Calculated properties

According to DFT (r2SCAN), NiBaBr6 (space group R-3m, #166) has a formation energy from the elements of -1.22 eV/atom.
At the PET-OMAD-S+D3(BJ) (machine-learned potential) level, LiCuInAlTeS3 (space group P1) shows a formation energy from the elements of -0.78 eV/atom.
According to DFT-PBEsol, BiSnLi (space group R-3m, #166) has a formation energy from the elements of -0.19 eV/atom.
At the DFT (r2SCAN) level, SrGeO3 (space group Pm-3m) shows a formation energy from the elements of -2.44 eV/atom.
At the DFT (r2SCAN) level, LaCu2Al (space group R-3m) shows a formation energy from the elements of -0.34 eV/atom.
According to DFT (LDA), VNb3Ta2N6 (space group P-6m2, #187) (remark: doubtful: it includes the strain energy of another functional's geometry) has a formation energy from the elements of -1.49 eV/atom.
At the hybrid DFT (HSE06) level, ordered In0.75Al0.25As0.5Sb0.5 (space group Fmm2, #42) (remark: doubtful: it includes the strain energy of another functional's geometry) shows a formation energy from the elements of -0.31 eV/atom.
At the rMS-RPBEl level, ScLuY6O2 (space group Fm-3m, #225) shows a formation energy from the elements of -1.04 eV/atom.
At the hybrid DFT (HSE06) level, Ga2B2NAs3 (space group Cm, #8) shows a formation energy from the elements of 0.10 eV/atom.
At the DFT-PBEsol level, IrMo3Zr2 (space group R-3m, #166) shows a formation energy from the elements of -0.33 eV/atom.
According to TM, Ti2NbRhAl4 (space group Pmmm) (remark: doubtful: it includes the strain energy of another functional's geometry) has a formation energy from the elements of -0.51 eV/atom.
At the PET-MAD-S 1.6 (machine-learned potential) level, MgScCuP2 (space group P3m1) shows a formation energy from the elements of -0.97 eV/atom.
At the PET-OMat-S (machine-learned potential) level, In2Ag3Ni (space group P-3m1, #164) shows a formation energy from the elements of 0.01 eV/atom.
At the MS0 level, LaAuO (space group P4/nmm) shows a formation energy from the elements of -2.35 eV/atom.
At the rMS-RPBEl level, NbAg3S3Se (space group R3m, #160) shows a formation energy from the elements of -0.43 eV/atom.
According to SevenNet-0 (machine-learned potential), InTlNa2F6 (space group R3, #146) has a formation energy from the elements of -2.47 eV/atom.
According to PBEsol+D3(BJ), ordered InAs0.75Sb0.25 (space group P3m1, #156) has a formation energy from the elements of -0.06 eV/atom.
At the hybrid DFT (HSE06) level, ordered CdS0.75Te0.25 (space group Amm2, #38) shows a formation energy from the elements of -0.67 eV/atom.
According to PET-OMAD-S (machine-learned potential), AlIrBe4 (space group F-43m, #216) has a formation energy from the elements of -0.54 eV/atom.
According to DFT-PBEsol, AlPt6Zr (space group P4/mmm, #123) has a formation energy from the elements of -0.90 eV/atom.
At the DFT (r2SCAN) level, BeCd4Se2Te3 (space group Cm) shows a formation energy from the elements of -0.61 eV/atom.
At the rMS-RPBEl level, Ti5MoCo4 (space group P4/mmm) (remark: doubtful: it includes the strain energy of another functional's geometry) shows a formation energy from the elements of -0.32 eV/atom.
According to DFT-PBEsol, Ca2ScIO6 (space group R3) has a formation energy from the elements of -2.33 eV/atom.
At the DFT (LDA) level, CaNaP (space group F-43m, #216) shows a formation energy from the elements of -0.86 eV/atom.